First-principles data

crystal & space group & system & method & remark & result \\
\hline
Ga$_5$P$_2$As$_3$ & No. 160 & under biaxial strain of -3% in the (0001) plane & PBE & - & V/N 22 Å3/atom \\
hcp La & P63/mmc & +2.4% uniaxial strain along [11-20], other dimensions held & PBEsol & doubtful: the k-mesh, or the interpolation on it, may be too coarse & avg. NN distance r$_{NN}$ 3.662 Å; min. La–1NN distance 3.662 Å; first-shell La bond distance (max.) 3.746 Å \\
TiSiC$_2$ & No. 186 & P = 5 GPa & HSEsol & - & computed direct gap E$_g$,dir 1.652 eV \\
ZnAl2O4 & - & sheet & HSE06@PBE & - & electron affinity 2.5 eV \\